Simulation summary

* ordered MgS0.25Te0.75 (Cm), biaxial ε_∥ = -2%, (001) plane: rMS-RPBEl volume per atom 31.1 Å3/atom
* KRb2TlCl6 (R-3): WC (remark: without LO-TO splitting) highest Γ-point phonon frequency 252 cm^-1
* TaNbP4 (P1): HSE06 hybrid DFT volume per atom 15.7 Å3/atom
* Ca3YLu2Ir6 (Cmmm): HSE06 hybrid DFT volume per atom 19.3 Å3/atom
* BaAu2Sn (R-3m): DFT (PBEsol) (remark: without LO-TO splitting) highest Γ-point phonon frequency 140 cm^-1
* ZrTa5C6 (P-3m1): WC density of states N(E) averaged over approximately E_F ± 0.4 eV 0.302 states/eV per atom
* LiFeCl4 (I-4): DFT (PBEsol) hole effective mass m_h* harmonically averaged over directions 2.241 m_e, Hill shear modulus 2.64 GPa, Hill Young's modulus E_H 6.49 GPa, C11 6.26 GPa, C12 0.75 GPa, C13 4.41 GPa
* SrGa2Se2Te2 (Cccm): TASK m_e* 0.35 m_e
* Pt2AgAu5 (I4/mmm): EAM (force field) (remark: without LO-TO splitting) highest Γ-point phonon frequency 168 cm^-1
* SrAgPO4 (Cmcm): WC theoretical VBM–CBM gap 1.87 eV
* RbCa2Cl5 (Immm), shear strain of +3.6% between the [010] and [100] directions: mBEEF energy relative to the unstrained structure 0.676 meV/atom, shearing stress (τ) 0.247 GPa
* ordered LaInSi1.5Ge0.5 (P3m1): DFT (PBEsol) formation enthalpy -0.43 eV atom⁻¹